{"compound": "(010)-oriented Al1 Au1 S2 surface", "space_group": "P2/c, no. 13", "system": "3.5 Å film", "method": "HSE03", "EA [eV]": 3.2}
{"compound": "KTlSe3", "space_group": "Cmc21", "system": "(110) surface, 6.0 Å film", "method": "HSE06", "computed band gap [eV]": 2.4}
{"compound": "F7 Ni1 Rb3", "space_group": "P4/mbm, no. 127", "system": "point defect O_F (6-fold site), 1 in 28", "method": "r2SCAN", "cell parameter a [Å]": 7.938, "cell length c [Å]": 5.852, "avg. dopant–NN distance (6 neighbors) [Å]": 3.040, "relative change in volume per atom [%]": 0.504}
{"compound": "Ta1 W6", "system": "(101̄0) slab, about 10 Å thick ({541} on the underlying cubic axes), with Nb for the outermost W", "method": "PBEsol", "DOS near E_F (about ±0.2 eV) [states/eV per atom]": 0.735}
{"compound": "(110)-oriented chalcopyrite MgSnSb₂ surface", "system": "4.6 Å film", "method": "HSE06", "computed band gap [eV]": 1.4}
{"compound": "Co4 Pd1 Zr1", "space_group": "F4̄3m, no. 216", "system": "point defect Pt_Co, 1 in 16", "method": "HSE06", "DOS near E_F (about ±0.4 eV) [states/eV per atom]": 0.359, "electron spin polarization in an energy window around E_F [%]": 7.01, "M_tot per cell [Bohr magnetons]": 27.07, "maximum local spin moment [Bohr magnetons]": 2.169}
{"compound": "Y2AuSi2", "space_group": "P4/mbm", "system": "(100) surface, 13.6 Å film", "method": "PBEsol", "work function Φ [eV]": 3.1}
{"compound": "Hf1 Mo2 Si8 W1", "space_group": "Cmmm, no. 65", "system": "neutral point defect V_Si (next to 1 Hf, 4 Mo and 5 Si), 24-atom cell", "method": "r2SCAN", "DOS near E_F (about ±0.4 eV) [states/eV per atom]": 0.369}
{"compound": "Al1 N6 Sc3 Y2", "space_group": "Pm, no. 6", "system": "point defect C_N (site 1 of 6), 1 in 12", "method": "HSE06", "computed largest energy gap near the Fermi level [eV]": 0.598, "computed E_gap (HOMO-LUMO) [eV]": 0.000}
{"compound": "(110)-oriented Cu1 In1 Mg1 Ti1 surface", "space_group": "P4mm, no. 99", "system": "4.3 Å film", "method": "r2SCAN+rVV10", "DOS near E_F (about ±0.2 eV) [states/eV per atom]": 0.858}
{"compound": "Mo1 O5 V1", "space_group": "P4/n, no. 85", "system": "point defect Mg_Mo, 1 in 4", "method": "PBEsol", "cell parameter a [Å]": 6.610, "cell length c [Å]": 4.324, "avg. dopant–NN distance (4 neighbors) [Å]": 1.947, "relative change in volume per atom [%]": -1.491}
{"compound": "Co2 Pd1 Pt1", "space_group": "P4/nmm, no. 129", "method": "PBEsol", "cell parameter a [Å]": 2.656, "cell length c [Å]": 14.49, "ρ [g/cc]": 13.62, "average nearest-neighbor distance [Å]": 2.549, "closest atom–atom distance [Å]": 2.411}